Relaxed structures from a DFT study of these cases:
- the reaction Zr(HCOO)2* + F* + HCOOH(g) → Zr(HCOO)3* + HF(g) at a top Zr atom (originally bonded to 6 F) on β-ZrF4(-111)
- the reaction Zr(HCOO)3* + F* → Zr vacancy + ZrF(HCOO)3(g) at a top Zr atom (originally bonded to 6 F) on β-ZrF4(-111)
- the reaction Zr* + 4 F* → Zr vacancy + ZrF4(g) at a top Zr atom (originally bonded to 6 F) on β-ZrF4(-111)
- the reaction Zr* + 4 F* + 3 HCOOH(g) → Zr vacancy + ZrF(HCOO)3(g) + 3 HF(g) at a top Zr atom (originally bonded to 6 F) on β-ZrF4(-111)
- the etch reaction ZrF4(s) + 3 HCOOH(g) → ZrF(HCOO)3(g) + 3 HF(g) of bulk ZrF4 (C2/c)
- a top Zr atom (originally bonded to 6 F) carrying 2 HCOO (the surface has 2 F fewer) on β-ZrF4(-111)
- a top Zr atom (originally bonded to 6 F) carrying 3 HCOO (the surface has 3 F fewer) on β-ZrF4(-111)

They can include metastable forms and reference structures, such as a clean host or a free molecule. Learned potentials proposed many of the starting structures, and made any amorphous part.

A slab (C3F105H3O6Zr27), relaxed in r2SCAN+rVV10 with the first 40 atoms held:
144
Lattice="12.5928 0 0 -5.6259 14.2797 0 0 0 30" pbc="T T F"
F 6.562 5.092 6
F 6.148 13.282 6.018
F -0.37 8.184 6.238
F 1.135 10.67 6.421
F 6.27 8.835 6.526
F -0.159 4.394 6.559
F 0.443 13.901 6.705
F 3.51 0.959 6.776
F 0.489 1.557 6.794
F 4.364 11.042 6.801
F -3.847 11.376 6.829
F 8.179 2.036 6.931
F 2.119 6.652 6.933
F -2.265 6.295 7.135
F 5.268 2.695 7.272
Zr 12.093 0.12 7.498
Zr 0.02 9.569 7.461
F -1.667 10.677 7.642
F 10.385 1.208 7.726
Zr 5.885 4.556 7.659
F 4.163 5.598 7.713
Zr 5.387 9.849 7.846
Zr 4.942 0.502 7.925
Zr -1.109 5.087 8.024
F 9.955 3.728 8.215
F 3.912 8.376 8.154
F -2.123 13.208 8.306
F -4.617 13.315 8.34
F 6.993 10.913 8.529
F 7.528 3.866 8.616
F 1.436 8.527 8.563
Zr -3.421 11.593 8.655
F 5.202 13.104 8.728
Zr 8.681 2.07 8.759
F 0.542 6.084 8.799
Zr 2.582 6.747 8.757
F -1.248 8.412 8.835
F 6.688 1.378 8.873
F 6.454 6.139 8.859
F 0.396 10.797 9.154
F 6.241 8.557 9.342
F -0.293 3.598 9.394
F -3.42 9.607 9.394
F 8.825 0.108 9.481
F -0.172 0.957 9.506
F 4.919 4.041 9.467
F 4.407 10.84 9.541
F 0.047 13.421 9.458
F 3.951 1.606 9.558
F 2.576 4.763 9.617
F -1.957 6.089 9.765
F 4.325 6.769 10.094
F 8.281 7.262 10.14
F 10.328 2.158 10.197
F -1.76 11.539 10.168
F 2.158 12.161 10.167
Zr -2.436 8.009 10.394
Zr 4.09 12.696 10.393
F -4.261 12.037 10.617
F 1.668 2.563 10.678
Zr 6.251 7.068 10.741
Zr 3.596 3.248 10.753
F 1.876 7.244 10.779
Zr 0.145 11.918 10.828
F 7.93 2.602 10.913
Zr -0.367 2.287 11.019
F -0.492 8.031 11.083
F 5.985 12.818 11.106
F 6.791 5.138 11.332
F 0.898 9.972 11.394
F 5.498 3.053 11.464
F 5.676 8.934 11.607
F -0.938 4.178 11.716
F 0.41 0.485 11.917
F -2.563 9.362 11.852
F -0.459 13.749 11.85
F 3.714 14.031 11.932
F 4.035 11.319 11.99
F 3.403 4.75 12.07
F -2.534 6.804 12.119
F 3.147 8.924 12.157
F 3.604 1.804 12.316
F -3.008 13.6 12.319
F 9.174 4.369 12.407
F 7.478 7.345 12.439
Zr 1.083 8.204 12.416
F 10.935 1.751 12.533
F 5.046 6.678 12.477
F -0.965 11.312 12.505
F 1.462 12.123 12.481
Zr -4.992 12.765 12.515
Zr 7.167 3.419 12.625
F -0.016 6.341 12.746
F 0.692 2.812 13.017
F 6.348 11.084 13.028
F -3.714 11.166 13.074
Zr 4.745 9.721 13.236
F 6.201 1.783 13.346
Zr -1.727 5.269 13.292
Zr 4.187 0.097 13.538
F 2.24 6.818 13.46
F 5.614 13.435 13.54
F 8.582 2.136 13.555
F -0.699 8.744 13.56
F 5.2 4.191 13.773
Zr 9.935 0.608 13.929
F 1.582 9.68 13.892
Zr -2.111 10.285 13.947
F 7.471 5.012 13.987
Zr 3.972 5.791 14.05
F 9.112 8.654 14.149
F 2.32 0.931 14.234
F 6.437 8.876 14.237
F 10.809 3.643 14.326
F 2.517 4.17 14.262
F 0.335 13.413 14.328
F 2.923 13.387 14.286
F 4.069 8.203 14.359
F -2.045 12.707 14.404
F -4.724 13.098 14.376
Zr 7.659 7.15 14.52
F 3.648 10.927 14.485
Zr 1.585 11.738 14.531
F 9.517 6.189 14.56
O 12.005 1.276 14.903
Zr 1.376 2.593 14.919
F -0.268 10.934 14.907
F 5.766 6.451 14.962
O -0.607 5.867 15.128
O 4.611 1.115 15.359
F -2.638 10.425 15.748
F 9.618 0.879 15.789
F 3.418 5.91 15.862
C -0.228 0.789 16.032
O 0.406 4.069 15.965
C 0.015 5.278 16.023
C 4.168 1.902 16.23
O 3.101 2.56 16.171
F 7.87 7.423 16.371
F 1.863 11.889 16.389
H 6.165 14.268 16.502
O 0.794 1.259 16.58
H 0.254 5.827 16.941
H 4.781 2.035 17.129

A slab (C3F105H3O6Zr27), relaxed in r2SCAN+rVV10 with the first 40 atoms held:
144
Lattice="12.5928 0 0 -5.6259 14.2797 0 0 0 30" pbc="T T F"
F 6.562 5.092 6
F 6.148 13.282 6.018
F -0.37 8.184 6.238
F 1.135 10.67 6.421
F 6.27 8.835 6.526
F -0.159 4.394 6.559
F 0.443 13.901 6.705
F 3.51 0.959 6.776
F 0.489 1.557 6.794
F 4.364 11.042 6.801
F -3.847 11.376 6.829
F 8.179 2.036 6.931
F 2.119 6.652 6.933
F -2.265 6.295 7.135
F 5.268 2.695 7.272
Zr 12.093 0.12 7.498
Zr 0.02 9.569 7.461
F -1.667 10.677 7.642
F 10.385 1.208 7.726
Zr 5.885 4.556 7.659
F 4.163 5.598 7.713
Zr 5.387 9.849 7.846
Zr 4.942 0.502 7.925
Zr -1.109 5.087 8.024
F 9.955 3.728 8.215
F 3.912 8.376 8.154
F -2.123 13.208 8.306
F -4.617 13.315 8.34
F 6.993 10.913 8.529
F 7.528 3.866 8.616
F 1.436 8.527 8.563
Zr -3.421 11.593 8.655
F 5.202 13.104 8.728
Zr 8.681 2.07 8.759
F 0.542 6.084 8.799
Zr 2.582 6.747 8.757
F -1.248 8.412 8.835
F 6.688 1.378 8.873
F 6.454 6.139 8.859
F 0.396 10.797 9.154
F 6.265 8.577 9.327
F -0.325 3.614 9.416
F -3.423 9.598 9.381
F 8.82 0.104 9.471
F -0.151 0.977 9.515
F 3.927 1.62 9.509
F 5.001 4.015 9.545
F 4.402 10.838 9.534
F 0.028 13.437 9.495
F 2.628 4.768 9.621
F -1.963 6.089 9.763
F 4.332 6.8 10.087
F 8.278 7.26 10.142
F 10.33 2.131 10.193
F -1.77 11.529 10.174
F 2.147 12.168 10.166
Zr -2.436 8.012 10.389
Zr 4.077 12.691 10.385
F -4.298 12.013 10.603
F 1.634 2.649 10.683
Zr 6.247 7.12 10.725
Zr 3.616 3.201 10.77
F 1.873 7.228 10.771
Zr 0.144 11.902 10.843
F 7.95 2.675 10.862
Zr -0.384 2.298 11.04
F -0.496 8.029 11.086
F 5.957 12.842 11.131
F 6.783 5.153 11.275
F 0.965 9.94 11.361
F 5.56 2.879 11.575
F 5.7 8.97 11.596
F -0.984 4.187 11.738
F -2.589 9.338 11.85
F -0.531 13.63 11.907
F 3.664 14.034 11.923
F 0.337 0.51 11.96
F 4.016 11.313 11.973
F 3.481 4.722 12.081
F -2.539 6.782 12.118
F 3.175 8.893 12.136
F 3.481 1.732 12.181
F -3.078 13.542 12.314
F 9.151 4.367 12.361
F 7.463 7.333 12.435
Zr 1.089 8.199 12.411
F 10.824 1.82 12.549
F 5.053 6.695 12.457
F -0.907 11.177 12.485
F 1.47 12.092 12.5
Zr -5.004 12.744 12.514
Zr 7.216 3.587 12.553
F 0.01 6.322 12.736
F 0.656 2.861 13.049
F 6.299 11.105 13.049
F -3.781 11.109 13.065
Zr 4.724 9.719 13.235
Zr -1.706 5.313 13.318
F 2.276 6.773 13.421
F 8.223 2.045 13.472
F -0.701 8.715 13.549
Zr 4.128 0.04 13.614
F 5.524 13.458 13.599
F 5.494 1.437 13.712
F 5.368 4.204 13.678
Zr 9.847 0.623 13.892
F 1.612 9.631 13.884
F 7.557 5.092 13.974
Zr 4.004 5.775 14.029
Zr -2.12 10.298 13.967
F 2.265 0.932 14.141
F 9.069 8.679 14.126
F 6.422 8.887 14.239
F 2.645 4.089 14.279
F -2.074 12.458 14.333
F 2.874 13.396 14.313
F 10.685 3.702 14.355
F 4.069 8.185 14.353
F -4.766 13.098 14.375
F 0.281 13.279 14.413
Zr 7.672 7.2 14.534
F 3.655 10.926 14.48
F 9.561 6.269 14.576
Zr 1.563 11.694 14.56
O 11.943 1.318 14.885
Zr 1.398 2.575 14.935
F 5.776 6.437 14.944
F -0.24 10.823 14.953
O -0.57 5.896 15.122
F 9.494 1.048 15.712
O 4.181 0.448 15.778
F 3.403 5.924 15.823
F -2.594 10.289 15.793
O 0.454 4.099 15.936
C -0.308 0.821 16.007
C 0.088 5.313 15.997
O 3.097 2.377 16.16
F 7.84 7.438 16.392
F 1.92 11.809 16.409
H 11.684 0.041 16.484
C 3.836 1.399 16.5
O 0.733 1.251 16.561
H 0.382 5.874 16.891
H 4.208 1.413 17.532

A slab (C3F105H3O6Zr27), relaxed in r2SCAN+rVV10 with the first 40 atoms held:
144
Lattice="12.5928 0 0 -5.6259 14.2797 0 0 0 30" pbc="T T F"
F 6.562 5.092 6
F 6.148 13.282 6.018
F -0.37 8.184 6.238
F 1.135 10.67 6.421
F 6.27 8.835 6.526
F -0.159 4.394 6.559
F 0.443 13.901 6.705
F 3.51 0.959 6.776
F 0.489 1.557 6.794
F 4.364 11.042 6.801
F -3.847 11.376 6.829
F 8.179 2.036 6.931
F 2.119 6.652 6.933
F -2.265 6.295 7.135
F 5.268 2.695 7.272
Zr 12.093 0.12 7.498
Zr 0.02 9.569 7.461
F -1.667 10.677 7.642
F 10.385 1.208 7.726
Zr 5.885 4.556 7.659
F 4.163 5.598 7.713
Zr 5.387 9.849 7.846
Zr 4.942 0.502 7.925
Zr -1.109 5.087 8.024
F 9.955 3.728 8.215
F 3.912 8.376 8.154
F -2.123 13.208 8.306
F -4.617 13.315 8.34
F 6.993 10.913 8.529
F 7.528 3.866 8.616
F 1.436 8.527 8.563
Zr -3.421 11.593 8.655
F 5.202 13.104 8.728
Zr 8.681 2.07 8.759
F 0.542 6.084 8.799
Zr 2.582 6.747 8.757
F -1.248 8.412 8.835
F 6.688 1.378 8.873
F 6.454 6.139 8.859
F 0.396 10.797 9.154
F 6.286 8.586 9.316
F -0.325 3.621 9.42
F -3.419 9.593 9.379
F 8.819 0.099 9.464
F -0.155 0.971 9.496
F 3.964 1.615 9.519
F 5 4.02 9.545
F 4.4 10.836 9.534
F 0.031 13.434 9.491
F 2.629 4.786 9.651
F -1.965 6.066 9.769
F 4.331 6.816 10.074
F 8.287 7.248 10.117
F 10.344 2.14 10.209
F -1.771 11.532 10.172
F 2.147 12.16 10.177
Zr -2.435 7.996 10.392
Zr 4.076 12.69 10.385
F 1.664 2.597 10.564
F -4.29 12.017 10.601
Zr 6.252 7.138 10.708
F 7.913 2.612 10.813
Zr 3.616 3.2 10.764
F 1.862 7.234 10.804
Zr 0.134 11.911 10.846
Zr -0.347 2.288 11.021
F -0.511 7.887 11.124
F 5.958 12.796 11.131
F 6.802 5.169 11.239
F 0.861 9.905 11.386
F 5.57 2.881 11.574
F 5.666 8.995 11.572
F -0.838 4.223 11.776
F -2.551 9.338 11.821
F 0.316 0.477 11.912
F -0.522 13.663 11.906
F 3.712 14.068 11.904
F 4.017 11.316 11.984
F 9.197 4.294 12.083
F 3.529 4.683 12.119
F -2.608 6.724 12.139
F 3.476 1.74 12.169
F 3.147 8.916 12.182
F -3.081 13.556 12.321
F 5.068 6.7 12.418
F 7.464 7.407 12.401
Zr 7.242 3.594 12.487
Zr 1.05 8.18 12.462
F -0.936 11.26 12.503
F 1.469 12.072 12.495
Zr -5.003 12.743 12.509
F 10.862 1.902 12.569
F 0.781 2.756 12.924
F -0.156 6.46 13.091
F -3.778 11.117 13.052
F 6.286 11.121 13.082
Zr 4.735 9.715 13.239
Zr -1.843 5.173 13.279
F 8.175 2.012 13.4
F 2.285 6.752 13.414
Zr 4.114 0.073 13.619
F -0.725 8.833 13.558
F 5.542 13.535 13.612
F 5.455 1.481 13.734
F 5.509 4.26 13.655
F 7.794 5.182 13.823
Zr 9.842 0.682 13.883
F 1.587 9.635 13.915
Zr 4.06 5.816 14.03
Zr -2.107 10.37 13.997
F 2.25 0.982 14.138
F 9.108 8.728 14.092
F 6.454 8.888 14.231
F 2.591 4.213 14.315
F 4.113 8.116 14.339
F 2.893 13.408 14.268
F 10.051 3.699 14.351
F -2.096 12.499 14.372
F -4.764 13.109 14.367
F 0.288 13.31 14.398
Zr 7.783 7.234 14.495
F 3.656 10.9 14.489
Zr 1.574 11.724 14.561
O -0.226 4.532 14.719
F 9.812 6.366 14.677
O 11.926 1.461 14.898
Zr 1.384 2.657 14.893
F 5.915 6.432 14.86
F -0.234 10.887 14.989
F 9.478 1.033 15.711
O 4.152 0.477 15.777
F -2.591 10.305 15.821
C -0.25 0.807 15.923
F 3.621 5.9 15.862
C -0.15 4.622 15.99
O 3.117 2.449 16.074
H 6.125 14.263 16.332
O 0.835 1.139 16.438
F 7.915 7.449 16.357
F 1.954 11.867 16.401
C 3.808 1.456 16.464
H -0.749 5.365 16.527
O 0.621 3.855 16.601
H 4.142 1.482 17.509

A slab (C3F105H3O6Zr27), relaxed in r2SCAN+rVV10 with the first 40 atoms held:
144
Lattice="12.5928 0 0 -5.6259 14.2797 0 0 0 30" pbc="T T F"
F 6.562 5.092 6
F 6.148 13.282 6.018
F -0.37 8.184 6.238
F 1.135 10.67 6.421
F 6.27 8.835 6.526
F -0.159 4.394 6.559
F 0.443 13.901 6.705
F 3.51 0.959 6.776
F 0.489 1.557 6.794
F 4.364 11.042 6.801
F -3.847 11.376 6.829
F 8.179 2.036 6.931
F 2.119 6.652 6.933
F -2.265 6.295 7.135
F 5.268 2.695 7.272
Zr 12.093 0.12 7.498
Zr 0.02 9.569 7.461
F -1.667 10.677 7.642
F 10.385 1.208 7.726
Zr 5.885 4.556 7.659
F 4.163 5.598 7.713
Zr 5.387 9.849 7.846
Zr 4.942 0.502 7.925
Zr -1.109 5.087 8.024
F 9.955 3.728 8.215
F 3.912 8.376 8.154
F -2.123 13.208 8.306
F -4.617 13.315 8.34
F 6.993 10.913 8.529
F 7.528 3.866 8.616
F 1.436 8.527 8.563
Zr -3.421 11.593 8.655
F 5.202 13.104 8.728
Zr 8.681 2.07 8.759
F 0.542 6.084 8.799
Zr 2.582 6.747 8.757
F -1.248 8.412 8.835
F 6.688 1.378 8.873
F 6.454 6.139 8.859
F 0.396 10.797 9.154
F 6.293 8.59 9.312
F 8.799 0.07 9.434
F -0.056 1.139 9.404
F -3.412 9.618 9.385
F 0.058 13.385 9.42
F 4.378 10.823 9.534
F 3.932 1.637 9.564
F -0.358 3.727 9.554
F 5.016 4.015 9.6
F 2.701 4.818 9.827
F -1.976 6.091 9.768
F 4.336 6.846 10.052
F 8.302 7.293 10.128
F 10.376 2.091 10.168
F -1.77 11.548 10.168
F 2.142 12.118 10.196
Zr -2.419 8.015 10.422
Zr 4.059 12.684 10.366
F 7.985 2.622 10.725
Zr 6.258 7.124 10.699
F 1.87 7.318 10.741
F -4.274 12.039 10.66
Zr 0.138 11.902 10.831
F 1.675 2.709 10.855
Zr 3.694 3.176 10.897
F 5.971 12.691 11.045
Zr -0.363 2.296 11.068
F 6.939 5.186 11.133
F -0.499 7.862 11.12
F 0.733 9.927 11.437
F 5.656 2.799 11.607
F 5.63 8.974 11.556
F 0.313 0.392 11.672
F -2.542 9.443 11.806
F -0.344 13.781 11.784
F 3.635 14.019 11.878
F -0.669 4.146 12.038
F 9.362 4.31 12
F 4.03 11.346 12.014
F 3.548 1.614 12.241
F -2.572 6.782 12.181
F 3.114 9.002 12.17
Zr 7.422 3.658 12.415
F 5.072 6.577 12.356
F 7.433 7.453 12.402
F -3.064 13.558 12.353
F 10.797 1.796 12.502
F 3.494 4.43 12.515
Zr 1.071 8.149 12.459
F -1.041 11.506 12.539
F 1.436 12.006 12.522
Zr 7.524 12.783 12.466
F -0.092 6.514 13.117
F 6.337 11.124 13.06
F 0.647 2.255 13.247
F 2.384 6.701 13.181
Zr 4.757 9.733 13.212
F 8.156 1.944 13.256
F -3.83 11.292 13.252
Zr -1.814 5.23 13.399
F 5.549 13.446 13.423
F 5.87 4.319 13.464
F -0.75 8.897 13.511
Zr -1.379 14.201 13.506
F 8.027 5.318 13.74
Zr 9.772 0.605 13.871
F 9.084 8.819 14.029
F 1.593 9.545 13.98
Zr -2.098 10.404 14.011
F 5.292 1.406 14.119
Zr 4.105 5.851 14.107
F 6.462 8.93 14.232
F -4.787 13.841 14.173
F 10.009 3.684 14.309
F 4.169 8.117 14.253
F 2.955 13.226 14.256
F 0.327 13.268 14.394
Zr 7.83 7.29 14.491
F 3.668 10.816 14.546
F -2.089 12.547 14.536
Zr 1.626 11.621 14.58
F 9.848 6.522 14.748
F 2.85 0.749 14.771
F 11.466 1.213 14.871
F 5.95 6.43 14.889
O -0.457 4.864 14.957
F -0.233 10.876 14.967
O 2.318 3.228 15.075
Zr 0.933 1.545 15.155
O 4.308 4.146 15.332
F 9.048 1.077 15.554
C 3.458 3.267 15.609
F 3.026 6.294 15.605
F -2.57 10.275 15.833
C -0.49 4.254 16.062
H 3.747 2.517 16.348
O -0.066 3.099 16.253
F 7.887 7.556 16.35
F 1.901 11.807 16.431
O 0.362 0.094 16.712
H -0.908 4.787 16.926
O 1.959 1.49 17.194
C 1.219 0.53 17.535
H 1.308 0.078 18.53

A slab (C3F105H3O6Zr27), relaxed in r2SCAN+rVV10 with the first 40 atoms held:
144
Lattice="12.5928 0 0 -5.6259 14.2797 0 0 0 30" pbc="T T F"
F 6.562 5.092 6
F 6.148 13.282 6.018
F -0.37 8.184 6.238
F 1.135 10.67 6.421
F 6.27 8.835 6.526
F -0.159 4.394 6.559
F 0.443 13.901 6.705
F 3.51 0.959 6.776
F 0.489 1.557 6.794
F 4.364 11.042 6.801
F -3.847 11.376 6.829
F 8.179 2.036 6.931
F 2.119 6.652 6.933
F -2.265 6.295 7.135
F 5.268 2.695 7.272
Zr 12.093 0.12 7.498
Zr 0.02 9.569 7.461
F -1.667 10.677 7.642
F 10.385 1.208 7.726
Zr 5.885 4.556 7.659
F 4.163 5.598 7.713
Zr 5.387 9.849 7.846
Zr 4.942 0.502 7.925
Zr -1.109 5.087 8.024
F 9.955 3.728 8.215
F 3.912 8.376 8.154
F -2.123 13.208 8.306
F -4.617 13.315 8.34
F 6.993 10.913 8.529
F 7.528 3.866 8.616
F 1.436 8.527 8.563
Zr -3.421 11.593 8.655
F 5.202 13.104 8.728
Zr 8.681 2.07 8.759
F 0.542 6.084 8.799
Zr 2.582 6.747 8.757
F -1.248 8.412 8.835
F 6.688 1.378 8.873
F 6.454 6.139 8.859
F 0.396 10.797 9.154
F -0.287 3.606 9.397
F 6.197 8.557 9.388
F -3.411 9.615 9.392
F 8.824 0.108 9.478
F -0.176 0.968 9.503
F 4.997 3.998 9.527
F 4.403 10.844 9.544
F 0.045 13.423 9.458
F 3.999 1.653 9.592
F 2.612 4.77 9.626
F -1.971 6.086 9.759
F 4.318 6.736 10.109
F 8.269 7.313 10.137
F 10.324 2.18 10.207
F -1.768 11.542 10.171
F 2.15 12.165 10.179
Zr -2.441 8.005 10.394
Zr 4.082 12.704 10.387
F -4.269 12.03 10.612
F 1.685 2.575 10.683
F 7.889 2.551 10.812
Zr 3.603 3.304 10.81
Zr 6.251 7.012 10.757
F 1.877 7.257 10.782
Zr 0.131 11.926 10.833
Zr -0.353 2.296 11.021
F -0.498 8.02 11.082
F 5.978 12.829 11.096
F 7.05 5.154 11.187
F 0.858 9.993 11.394
F -0.928 4.189 11.723
F 5.596 8.816 11.671
F 5.369 3.585 11.831
F 0.423 0.477 11.899
F -2.57 9.353 11.857
F -0.475 13.744 11.852
F 3.709 14.03 11.933
F 4.027 11.341 11.997
F -2.533 6.783 12.119
F 3.147 4.683 12.203
F 3.105 8.979 12.161
F 3.691 1.78 12.258
F -3.018 13.586 12.304
F 9.215 4.33 12.398
Zr 1.066 8.228 12.415
F 10.953 1.708 12.52
Zr 7.3 3.417 12.533
F 5.087 6.42 12.489
F 7.47 7.347 12.455
F -0.992 11.327 12.52
F 1.442 12.132 12.492
Zr -4.997 12.763 12.499
F -0.028 6.352 12.774
F 0.685 2.801 13.004
F 6.356 11.058 12.964
F -3.726 11.16 13.075
F 6.28 1.817 13.159
Zr 4.728 9.757 13.234
Zr -1.703 5.274 13.315
Zr 4.146 0.088 13.532
F 2.177 6.91 13.503
F 5.609 13.386 13.536
F 8.634 2.121 13.55
F -0.713 8.747 13.568
Zr 9.954 0.581 13.936
F 7.264 4.954 13.879
F 1.55 9.711 13.904
Zr -2.133 10.273 13.952
F 2.295 0.999 14.176
Zr 3.865 5.834 14.168
F 9.12 8.617 14.157
F 10.839 3.599 14.276
F 4.096 8.188 14.297
F 6.436 8.913 14.263
F 0.301 13.432 14.337
F 2.908 13.385 14.285
F 4.761 4.132 14.354
F 2.151 4.409 14.437
F -2.089 12.73 14.434
F -4.724 13.107 14.358
F 9.394 6.074 14.515
Zr 7.6 7.164 14.531
F 3.627 10.928 14.504
Zr 1.551 11.752 14.542
O 12 1.239 14.898
Zr 1.308 2.633 14.931
F -0.307 10.95 14.922
F 5.748 6.483 15.028
O 4.624 1.244 15.24
O -0.654 5.774 15.167
F -2.685 10.429 15.743
F 9.625 0.848 15.796
C -0.199 0.725 16.007
F 3.313 6.145 15.954
C 4.199 2.073 16.082
O 3.071 2.624 16.093
O 0.208 3.948 16.131
C -0.168 5.157 16.137
F 7.908 7.439 16.368
F 1.838 11.903 16.398
H 6.224 14.172 16.457
O 0.813 1.209 16.555
H 4.882 2.339 16.898
H -0.051 5.703 17.08

A slab (C3F105H3O6Zr27), relaxed in r2SCAN+rVV10 with the first 40 atoms held:
144
Lattice="12.5928 0 0 -5.6259 14.2797 0 0 0 30" pbc="T T F"
F 6.562 5.092 6
F 6.148 13.282 6.018
F -0.37 8.184 6.238
F 1.135 10.67 6.421
F 6.27 8.835 6.526
F -0.159 4.394 6.559
F 0.443 13.901 6.705
F 3.51 0.959 6.776
F 0.489 1.557 6.794
F 4.364 11.042 6.801
F -3.847 11.376 6.829
F 8.179 2.036 6.931
F 2.119 6.652 6.933
F -2.265 6.295 7.135
F 5.268 2.695 7.272
Zr 12.093 0.12 7.498
Zr 0.02 9.569 7.461
F -1.667 10.677 7.642
F 10.385 1.208 7.726
Zr 5.885 4.556 7.659
F 4.163 5.598 7.713
Zr 5.387 9.849 7.846
Zr 4.942 0.502 7.925
Zr -1.109 5.087 8.024
F 9.955 3.728 8.215
F 3.912 8.376 8.154
F -2.123 13.208 8.306
F -4.617 13.315 8.34
F 6.993 10.913 8.529
F 7.528 3.866 8.616
F 1.436 8.527 8.563
Zr -3.421 11.593 8.655
F 5.202 13.104 8.728
Zr 8.681 2.07 8.759
F 0.542 6.084 8.799
Zr 2.582 6.747 8.757
F -1.248 8.412 8.835
F 6.688 1.378 8.873
F 6.454 6.139 8.859
F 0.396 10.797 9.154
F -0.287 3.609 9.386
F 6.2 8.56 9.4
F -3.408 9.61 9.394
F 8.82 0.104 9.467
F -0.187 0.965 9.486
F 4.985 4.004 9.52
F 4.373 10.832 9.53
F 0.029 13.446 9.488
F 4.042 1.637 9.603
F 2.608 4.776 9.626
F -1.969 6.086 9.757
F 4.325 6.737 10.113
F 8.276 7.3 10.133
F 10.326 2.18 10.203
F -1.777 11.537 10.174
F 2.129 12.176 10.187
Zr -2.439 7.999 10.391
Zr 4.068 12.688 10.37
F 1.711 2.52 10.548
F -4.268 12.019 10.608
F 7.923 2.557 10.839
Zr 3.599 3.29 10.801
Zr 6.259 7.007 10.761
F 1.878 7.274 10.779
Zr 0.108 11.941 10.843
Zr -0.342 2.298 11.003
F -0.496 8.053 11.081
F 5.964 12.751 11.071
F 7.105 5.149 11.218
F 0.879 10.023 11.386
F -0.915 4.209 11.712
F 5.582 8.794 11.685
F 5.406 3.532 11.794
F 0.35 0.426 11.861
F -2.597 9.322 11.871
F -0.556 13.736 11.905
F 3.706 14.029 11.913
F 4.014 11.334 11.992
F -2.487 6.749 12.121
F 3.188 4.705 12.166
F 3.1 8.99 12.164
F 3.662 1.793 12.277
F -3.086 13.603 12.317
Zr 1.073 8.266 12.404
F 10.949 1.727 12.527
F 5.114 6.406 12.488
F 7.493 7.35 12.452
F -1.004 11.292 12.524
F 1.405 12.171 12.497
Zr 7.562 12.735 12.491
Zr 7.326 3.414 12.558
F 9.318 4.265 12.593
F 0.004 6.363 12.746
F 0.807 2.729 12.81
F 6.357 11.009 12.961
F -3.737 11.142 13.064
Zr 4.718 9.757 13.248
F 6.314 1.878 13.256
Zr -1.61 5.31 13.353
F 2.173 6.948 13.494
F 5.573 13.305 13.495
Zr 4.028 0.104 13.576
F 8.673 2.116 13.6
F -0.715 8.737 13.569
Zr 9.952 0.527 13.905
F 7.264 4.966 13.894
F 1.526 9.746 13.895
Zr -2.157 10.252 13.957
Zr 3.843 5.834 14.142
F 2.164 1.052 14.189
F -1.049 3.593 14.231
F 9.125 8.574 14.171
F 4.714 4.126 14.323
F 2.029 4.464 14.294
F 4.088 8.182 14.302
F 6.436 8.879 14.275
F 2.859 13.381 14.26
F -2.153 12.709 14.44
F -4.768 13.069 14.355
F 0.23 13.448 14.378
F 9.431 6.028 14.526
Zr 7.595 7.128 14.53
F 3.608 10.931 14.498
Zr 1.496 11.779 14.549
O 11.956 1.153 14.83
Zr 1.103 2.751 14.84
F -0.347 10.946 14.939
F 5.727 6.467 15.026
O 4.47 1.293 15.248
O -0.633 5.884 15.207
F -2.726 10.41 15.743
F 9.627 0.782 15.773
F 3.267 6.096 15.927
C -0.244 0.739 15.982
C 4.015 2.165 16.042
O 2.905 2.736 15.99
C -0.1 5.334 16.208
O 0.363 4.165 16.281
F 7.916 7.366 16.369
F 1.822 11.908 16.398
O 0.688 1.355 16.532
H 6.245 14.159 16.456
H 4.673 2.446 16.873
H -0.032 5.942 17.118
